First-principles data

ordered Hg0.25Cd0.75S (Pmn2_1); r2SCAN with spin–orbit coupling; S (undoped, 900 K): -488 uV/K
Ga4GeSb2Te (I-42m), electrons; HSE06 with spin–orbit coupling; maximum S²σ/τ at room temperature for abs(S) ≥ 100 μV/K: 4.5 ×10¹⁰ W/(m K² s); maximum S²σ/τ at 600 K for abs(S) ≥ 100 μV/K: 18 ×10¹⁰ W/(m K² s); maximum S²σ/τ at 900 K for abs(S) ≥ 100 μV/K: 61 ×10¹⁰ W/(m K² s)